{"compound": "tungsten(IV) sulfide", "space_group": "P-62c", "method": "r2SCAN+rVV10", "net magnetic moment [μB/atom]": 0.00}
{"compound": "Zn3O2(CO3)", "space_group": "Cm", "system": "no spin", "method": "r2SCAN+rVV10", "formation energy [eV/atom]": -1.58}
{"compound": "chalcopyrite silver gallium diselenide(211) surface", "space_group": "I-42d", "method": "r2SCAN", "surface energy [J/m2]": 0.45}
{"compound": "LiScMg2Cr4Si4", "space_group": "P4/nmm", "method": "r2SCAN", "volume [Å³/atom]": 16.6}